DFT results

Tl2US2F2 in C2/m
functional: r2SCAN+rVV10 shifted to the HSE06 gap
long-wavelength index of refraction: 2.48
electronic dielectric constant: 6.14
real part of the complex refractive index at 589 nm: 2.81
zero-frequency electronic birefringence Δn(0): 0.399
double refraction for 589 nm light: 0.666
photon energy at which the direct absorption coefficient reaches 1 μm⁻¹: 1.84 eV

Hf$_{2}$ZrAu$_{4}$Sn$_{4}$ in I$\bar{4}$2m, No. 121
functional: r2SCAN shifted to the HSE06 gap
long-wavelength index of refraction: 4.31
electronic dielectric constant: 18.6
real part of the complex refractive index at 589 nm: 5.51
zero-frequency electronic birefringence Δn(0): 0.053
double refraction for 589 nm light: 0.382
photon energy at which the direct absorption coefficient reaches 1 μm⁻¹: 1.28 eV

K2Bi2O5 in P1
functional: r2SCAN shifted to the HSE06 gap
long-wavelength index of refraction: 1.91
electronic dielectric constant: 3.66
real part of the complex refractive index at 589 nm: 1.99
zero-frequency electronic birefringence Δn(0): 0.106
double refraction for 589 nm light: 0.132
Abbe no.: 14

GaGeSbSe in P3m1, No. 156
functional: r2SCAN+rVV10 shifted to the HSE06 gap
long-wavelength index of refraction: 3.36
electronic dielectric constant: 11.3
real part of the complex refractive index at 589 nm: 3.97
zero-frequency electronic birefringence Δn(0): 0.011
double refraction for 589 nm light: 0.018
photon energy at which the direct absorption coefficient reaches 1 μm⁻¹: 0.72 eV

La$_{2}$O$_{2}$(CN$_{2}$) (lanthanum oxycyanamide) in P6$_{3}$/mmc, No. 194
functional: r2SCAN shifted to the HSE06 gap
long-wavelength index of refraction: 1.96
electronic dielectric constant: 3.85
real part of the complex refractive index at 589 nm: 2.00
zero-frequency electronic birefringence Δn(0): 0.298
double refraction for 589 nm light: 0.328
Abbe no.: 33

KHg2O2I in P6222
functional: r2SCAN+rVV10 shifted to the HSE06 gap
long-wavelength index of refraction: 2.10
electronic dielectric constant: 4.40
real part of the complex refractive index at 589 nm: 2.19
zero-frequency electronic birefringence Δn(0): 0.210
double refraction for 589 nm light: 0.245
Abbe no.: 16

K4Zn3SnF12 in Im-3m
functional: r2SCAN shifted to the HSE06 gap
long-wavelength index of refraction: 1.58
electronic dielectric constant: 2.49
real part of the complex refractive index at 589 nm: 1.61
Abbe no.: 29
photon energy at which the direct absorption coefficient reaches 1 μm⁻¹: 4.96 eV
calculated offset of the absorption onset above the band gap: 0.43 eV

BaV(AsO$_{4}$)$_{2}$ in C2/m, No. 12
functional: r2SCAN+U shifted to the HSE06 gap
long-wavelength index of refraction: 1.87
electronic dielectric constant: 3.48
real part of the complex refractive index at 589 nm: 1.91
zero-frequency electronic birefringence Δn(0): 0.068
double refraction for 589 nm light: 0.082
Abbe no.: 24